Sc3ReO (C2/m); r2SCAN, for the best-conducting or the mean polarisation (remark: above a zero of ε1 at 0.69 eV that is too damped to count); energy of the first plasmon for the polarisation of highest conductivity or averaged over polarisations 8.14 eV
rutile FeF2 (No. 136), temperature: 300; Boltzmann equation in the hybrid HSE06; HSE06-BTE average phonon linewidth normalized by frequency at 300 K 2.71 %; HSE06 BTE fraction of phonon thermal conductivity arising from intermode tunneling at 300 K 3.42 %
intermetallic Nb2Ru3Cd (No. 164); DFT (r2SCAN); incompressibility 226 GPa
ScHf2N2 (scandium hafnium nitride) (No. 71); Ziman's formula (on r2SCAN's electron-phonon coupling, with PBEsol's spin-orbit correction); d ln ρe-ph/dT at T = 300 K (r2SCAN, SOC-corrected where applicable) 0.422 % per K
ZnAs (Pbca); DFT (r2SCAN); formation energy per atom -0.20 eV atom⁻¹
intermetallic Sc2PdIn8 (No. 123), (100)-oriented surface; DFT (r2SCAN); specific surface energy 0.76 J m⁻²
MgNb4O10 (P1); hybrid DFT (HSE06); computed bandgap 1.26 eV
CaAgPO4 (No. 63); hybrid DFT (HSE06); computed bandgap 3.79 eV
LaAgZnAs2 (lanthanum silver zinc arsenide) (No. 156); r2SCAN+rVV10; mean atomic volume 22.5 Å^3/atom
Cr8Tc (R-3); DFT (r2SCAN); density 7.36 g/cm³; energy above the convex hull of competing phases 37 meV atom⁻¹; cohesive energy per atom 3.76 eV atom⁻¹; N(EF) 0.42 per eV per atom
Be2Sn2As3P (C2), (100) surface; r2SCAN+rVV10; specific surface energy 1.08 J m⁻²
gray As; DFT (LDA); formation energy per atom 0.00 eV atom⁻¹; vs measured: As (yellow): formation enthalpy 14.6 kJ/mol (relative to grey arsenic)
Pb3O2Se (No. 63); hybrid DFT (HSE06); computed min. direct gap 1.57 eV
Hf2GaC (hafnium gallium carbide) (No. 194); Eliashberg theory (on r2SCAN's linear response, with PBEsol's spin-orbit correction); Sommerfeld constant from r2SCAN with any spin-orbit coupling correction included 3.09 mJ/(mol K²); anisotropic Eliashberg Tc (r2SCAN, with any spin-orbit correction) 0.0 K; λep (r2SCAN, with any SOC correction) 0.28; superconducting critical temperature Tc (isotropic Migdal–Eliashberg, r2SCAN, with any spin–orbit coupling correction) 0.0 K; twice the first moment of the Eliashberg function α²F(ω) 218 meV²; ω_log (r2SCAN, with any SOC correction) 15.7 meV
In2SnTe (indium tin telluride) (No. 122); HISS; HISS-predicted energy gap 0.49 eV; computed excess of the smallest direct bandgap over the fundamental bandgap at the HISS level 0.00 eV
Ti2Co (Fd-3m); DFT (r2SCAN); formation energy per atom -0.21 eV atom⁻¹
Ba2NbN3 (C2/c); G0W0 with spin-orbit coupling; computed bandgap 3.03 eV
Ta3C2 (R-3m); r2SCAN, with independent particles; 365 nm k value of the film 2.40; real part of the film's complex refractive index at 365 nm 2.55
Hf5VSi4 (P4/m), (100) surface; DFT (r2SCAN); specific surface energy 2.27 J m⁻²
Pd5Ag2Sb (I4/mmm), (116) surface; DFT (r2SCAN); work function 4.68 eV
ScTa3O9 (scandium tantalum oxide) (No. 11), (10-2)-oriented surface; DFT (r2SCAN); specific surface energy 0.87 J m⁻²
Cu2CdSiTe2S2 (C2); DD-r2SCANH with spin-orbit coupling; energy by which the lowest direct gap exceeds the band gap with the DD-r2SCANH functional 0.00 eV
MgHg2Se3 (magnesium mercury selenide) (No. 44), temperature: 300; Boltzmann equation in the hybrid HSE06; average lattice thermal conductivity at 300 K from the Boltzmann transport equation (HSE06) 1.20 W/m·K; κL along the lowest-κ direction at 300 K (HSE06, BTE) 0.79 W/m·K; max-to-min anisotropy ratio of the phonon thermal conductivity at 300 K from HSE06 BTE calculations 2.00; HSE06-BTE average phonon linewidth normalized by frequency at 300 K 5.30 %; HSE06 BTE fraction of phonon thermal conductivity arising from intermode tunneling at 300 K 7.00 %
Zr6N2H (No. 58); linear response in r2SCAN; electron-phonon coupling constant 0.53
intermetallic La3ZrPd12 (No. 123); r2SCAN, with independent particles; 248 nm k value of the film 2.85; real part of the film's complex refractive index at 248 nm 2.08
FeNi6Ge (Fm-3m); DFT (r2SCAN); magnetic moment per atom 0.76 Bohr magnetons per atom
K2TeS3 (P21/c); DFT (r2SCAN); modulus of elasticity in shear 8 GPa; Young's modulus of elasticity 19 GPa
WC-type VN; DFT (r2SCAN); modulus of elasticity in shear 279 GPa; Young's modulus of elasticity 664 GPa; vs measured: VN (NaCl type, Fm-3m): shear modulus 142 GPa, Young's modulus 357 GPa
NbMo (Cmmm); DFT (r2SCAN); density 9.41 g/cm³; energy above the convex hull of competing phases 49 meV atom⁻¹; cohesive energy per atom 6.11 eV atom⁻¹; N(EF) 0.59 per eV per atom
TmTaOs2 (P4/mmm); DFT (r2SCAN); principal plasma energy ratio ħω_p,mid/ħω_p,max 1; integrated solar absorptance A_sol of an optically flat surface 48 %; visible light transmission (VLT) at 200 nm film thickness 0.00 %; plasmonic figure of merit −ε′/ε″ at 555 nm 0.00; reflectance (555 nm) 53 %; reflectivity difference ΔR between polarisations at λ = 555 nm 7 points
Sc3AsS2 (No. 71); DFT (r2SCAN); formation energy per atom -1.96 eV atom⁻¹
orthorhombic MgSiN2; r2SCAN+rVV10; density 3.17 g/cm³; energy above the convex hull of competing phases -216 meV atom⁻¹; cohesive energy per atom 5.48 eV atom⁻¹; vs measured: density 3140 kg/m³ (ceramic, 300 K)